Calculated properties

Fe6GeAs (P-6m2) / DFT (r2SCAN) / shear modulus: 52 GPa / Young's modulus: 138 GPa
Hf6KN8 (P2/m) / DFT (r2SCAN) / shear modulus: 58 GPa / Young's modulus: 149 GPa
Mo2O3 (Pbcn) / r²SCAN+U / shear modulus: 61 GPa / Young's modulus: 167 GPa
Mg2Se2TeZn (Imm2) / r²SCAN+rVV10 / shear modulus: 19 GPa / Young's modulus: 50 GPa
GeLa2O2Zn (P63/mmc) / DFT (r2SCAN) / shear modulus: 57 GPa / Young's modulus: 142 GPa
Al2Cu3Sr (Pnma) / DFT (r2SCAN) / shear modulus: 41 GPa / Young's modulus: 104 GPa
C15Nb6Sc10 (Im-3m) / DFT (r2SCAN) / shear modulus: 144 GPa / Young's modulus: 350 GPa
CsGaO6Ti2 (Immm) / r²SCAN+rVV10 / shear modulus: 32 GPa / Young's modulus: 85 GPa
Pd3S4Th (Pm-3n) / DFT (r2SCAN) / shear modulus: 33 GPa / Young's modulus: 91 GPa
CaTh2N3F (R-3m) / r²SCAN+rVV10 / shear modulus: 57 GPa / Young's modulus: 151 GPa
B3Co2NiTaW2 (P21/c) / DFT (r2SCAN) / shear modulus: 203 GPa / Young's modulus: 507 GPa
Na3Se4V (I-42d) / r²SCAN+rVV10 / shear modulus: 11 GPa / Young's modulus: 30 GPa
ordered LaCuSe1.5S0.5 (P21) / DFT (r2SCAN) / shear modulus: 34 GPa / Young's modulus: 86 GPa
Li2PtAl2 (P-3m1) / DFT (r2SCAN) / shear modulus: 27 GPa / Young's modulus: 67 GPa
AlNZr6 (R-3) / DFT (r2SCAN) / shear modulus: 44 GPa / Young's modulus: 118 GPa
Nd2Os3Si9Sr (Cm) / DFT (r2SCAN) / shear modulus: 61 GPa / Young's modulus: 158 GPa
Hf2Bi (P63/mmc) / DFT (PBEsol) / shear modulus: 23 GPa / Young's modulus: 64 GPa
Al3Co2Os (P-3m1) / DFT (r2SCAN) / shear modulus: 135 GPa / Young's modulus: 332 GPa
LiLuTe2 (P-3m1) / DFT (r2SCAN) / shear modulus: 24 GPa / Young's modulus: 58 GPa
In3Mn3O12SbTi (P1) / r²SCAN+U / shear modulus: 69 GPa / Young's modulus: 181 GPa
Hf6Ge5 (Ibam) / DFT (r2SCAN) / shear modulus: 83 GPa / Young's modulus: 207 GPa
Pd4Pt4Bi (I4/mmm) / DFT (r2SCAN) / shear modulus: 45 GPa / Young's modulus: 126 GPa
Y4Si3 (I-43d) / r²SCAN+rVV10 / shear modulus: 49 GPa / Young's modulus: 120 GPa
Ni2InRhO6 (R3) / DFT (r2SCAN) / shear modulus: 68 GPa / Young's modulus: 184 GPa